We ran DFT-PBE on the (010) surface of TiPtCuAl3 (space group Amm2) (7.4 Å film) and found that its theoretical band gap is 0.00 eV. When a neutral W-site vacancy (V_W) in NbW₂ (space group No. 139) (W-rich limit, 27-atom supercell) is calculated with DFT-PBE, the formation energy is 3.82 eV. When CsKMnH₆ (space group No. 216) is calculated with DFT-PBE, the mean electron effective mass is 3.10 electron masses. We ran PBE0@PBE on the (001) surface of rutile SnO2 (space group P42/mnm) (4.8 Å film) and found that its theoretical band gap is 2.80 eV. Experiment gives bulk SnO2 (rutile, P42/mnm) a band gap of 3.7 eV. When a thin (101)-oriented layer of CuO (thickness of about 8 Å, with substitution of the outermost O by S) is calculated with DFT (LDA), the theoretical band gap is 0.00 eV. We ran DFT-PBEsol on the (110) facet of chalcopyrite ZnGeAs₂ (space group No. 122) (d_slab = 10.2 Å) and found that its ionization potential is 4.98 eV. We ran DFT (LDA) on N substituting for O in CaCl2-type GeO2 (space group Pnnm) (under -1% of biaxial strain in the (100) plane, 1 in 16) (remark: doubtful: it includes the strain energy of another functional's geometry) and found that its substitution energy is 4.18 eV. We ran DFT-PBEsol on Ni3Al5 (space group P4/mmm) and found that its density of states within about 0.4 eV of the Fermi level is 0.319 states/eV per atom. We ran PBE+D3(BJ) on a 2D sheet of Hf₄Se₃S₅ (space group No. 8) (thickness 1 layer) and found that its ionization potential is 5.90 eV. We ran WC on Pb₂HfZrS₆ (space group No. 26) and found that its hole mass (harmonic mean over directions) is 0.571 m_e. We ran DFT-PBE on B₄N₃P (space group No. 8) and found that its mean electron effective mass is 0.36 electron masses. When a neutral Zr vacancy in ZrTi3N4 (space group Pm-3m) (32-atom cell, from the pure elements) is calculated with SevenNet-0 (machine-learned potential), the formation energy is 3.58 eV. When the (110) surface of VCoSi (space group F-43m) (11.4 Å film) is calculated with DFT-PBEsol, the surface energy is 2.99 J/m². We ran DFT-PBE on Ge₃SiO₈ (space group No. 12) and found that its lattice constant a is 8.825 Å, its lattice constant b is 5.712 Å, its lattice constant c is 4.428 Å and its β of the conventional cell is 90.22 °. When a 2D sheet of CdCl₂ (space group No. 166) (3 monolayers) is calculated with HSE06@PBE, the ionization potential is 8.91 eV. We ran DFT-PBEsol on PbSnSe₂ (space group No. 166) and found that its volume is 27.2 Å³ per atom. When the (110) facet of VCoCuAl (space group No. 99) (d_slab = 5.9 Å) is calculated with SevenNet-l3i5 (machine-learned potential), the surface energy is 1.91 J/m². We ran DFT-PBEsol on the (11-20) facet of RhCo (space group No. 187) (d_slab = 5.3 Å) and found that its net magnetic moment is 1.48 μB per atom. When NbSi₂C₃ (space group No. 156) is calculated with TPSS, the density of states within about 0.4 eV of the Fermi level is 0.353 states/eV per atom. We ran SevenNet-0 (machine-learned potential) on BeNi (space group No. 166) and found that its volume is 8.8 Å³ per atom. We ran DFT-PBEsol on the (11-20) surface of PbSb2O6-type CaSb2O6 (space group P-31m) (7.9 Å film) and found that its theoretical band gap is 1.68 eV. In the lab, bulk CaSb2O6 (layered structure, P-31m) shows a band gap of 3.6 eV. We ran PBE+D3(BJ) on Sb substituting for Sn in HfSnSe4 (space group P-3m1) (1 in 4) and found that its lattice constant a is 3.777 Å, its lattice constant c is 12.17 Å, its mean distance from the doped site to its 6 nearest neighbours is 2.747 Å and its change in volume per atom is 0.194 %. We ran MACE-MPA-0 (machine-learned potential) on Nb₂C (space group No. 164) and found that its formation energy is -0.53 eV per atom. Experimentally, Nb2C (phase not stated) has a formation enthalpy of -45.4 kcal/mol (298 K). When InAlO₃ (space group No. 74) is calculated with DFT-r2SCAN, the theoretical band gap is 2.26 eV. We ran DFT (LDA) on a 2D sheet of rhombohedral Bi₂Se₃ (2 monolayers) and found that its mean electron effective mass is 0.09 electron masses. We ran revPBE on Ir₃PtAg₄ (space group No. 187) and found that its density of states within about 0.4 eV of the Fermi level is 0.860 states/eV per atom, its spin polarisation near the Fermi level is -9.73 % and its largest spin moment on one atom is 0.341 μB. When α-CsSnBr₃ is calculated with DFT-PBEsol, the volume is 38.3 Å³ per atom. We ran HSE06@PBE on the (11-20) surface of ZnSiN2 (space group R3m) (9.2 Å film) and found that its ionization potential is 6.39 eV. We ran CHGNet 0.3.0 (machine-learned potential) on ScBi₂FeO₆ (space group No. 146) (remark: not the ground state) and found that its volume is 13.4 Å³ per atom. We ran DFT (LDA) on a neutral C-site vacancy (V_C) (next to 1 Nb, 1 Ta and 4 Ti) in TiTaNbC₃ (space group No. 107) (30-atom supercell) and found that its density of states within about 0.4 eV of the Fermi level is 0.327 states/eV per atom. We ran HSE06@PBE on the (001) surface of rutile ZnF2 (space group P42/mnm) (6.3 Å film) and found that its theoretical smallest direct gap is 6.356 eV. When bulk ZnF2 (P42/mnm) is measured, the band gap is 7.0 eV. We ran PBE+D3(BJ) on a 2D sheet of β-InSe (3 monolayers) and found that its mean distance to the nearest neighbour is 2.661 Å, its height between the outermost atoms is 22.12 Å and its mean spacing of the layers is 8.371 Å.